DFT results

## unsupported 6-cation-layer ZrO<sub>2</sub> (101) slab cleaved from the tetragonal P42/nmc phase, indexed on a 3.6 × 3.6 × 5.2 Å cell, with 2 H2O taken up on each face, doped with 1 La for Zr and 1 interstitial H per 45 Å² cell, dopants in the middle layers
r2SCAN+rVV10 results
remark: not checked against measurements
layer-resolved mean bond-vector change on doping, cation layer 1 from either surface, face-averaged: 0.09 angstrom
layer-resolved mean bond-vector change on doping, cation layer 2 from either surface, face-averaged: 0.10 angstrom
layer-resolved mean bond-vector change on doping, cation layer 3 from either surface, face-averaged: 0.23 angstrom